Simulation summary

According to HSE06 on r²SCAN geometries, a Zn atom (neighbours O at 1.90, 1.99, 2.01 and 2.02 Å; nearest metal In at 2.97 Å; 4.32 Å from the defect) at an O vacancy (charge +1; the missing O was bonded to 1 In and 2 Zn; nearest metals In at 1.9 Å, Zn at 2.4 Å, Zn at 2.7 Å, Ga at 3.2 Å and Ga at 3.4 Å) in low-density a-InGaZnO₄ (ρ = 4.75 g/cm³) (remark: a learned potential made the glass; this form is never the stable one in HSE06) has a s-orbital spin population in the atom's PAW sphere of 0.005 electrons, an atomic p spin population (PAW sphere) of 0.002 electrons and a spin-up minus spin-down d occupation in the atom's PAW sphere of 0.001 electrons.